DFT results

crystal; symmetry; theory; result
monoclinic La₆Sc₂Mg; C2/m; r2SCAN meta-GGA; "La 5d partial density of states at the Fermi level per eV per La atom 1.17; La 4f partial density of states at the Fermi level per eV per La atom 0.12; Sc 3d partial density of states at the Fermi level per eV per Sc atom 1.10"
orthorhombic MgPt₂; Pnma; r2SCAN meta-GGA; Pt 5d partial density of states at the Fermi level per eV per Pt atom 0.49
rhombohedral FeCo₄; R3̄m; r2SCAN meta-GGA; "Fe 3d partial density of states at the Fermi level per eV per Fe atom 0.37; Co 3d partial density of states at the Fermi level per eV per Co atom 0.68"
monoclinic Ti₄Ta₂Al₃N₃; C2/c; r2SCAN meta-GGA; "Ti 3d partial density of states at the Fermi level per eV per Ti atom 0.52; Ta 5d partial density of states at the Fermi level per eV per Ta atom 0.43; Al 3p partial density of states at the Fermi level per eV per Al atom 0.080; N 2p partial density of states at the Fermi level per eV per N atom 0.064"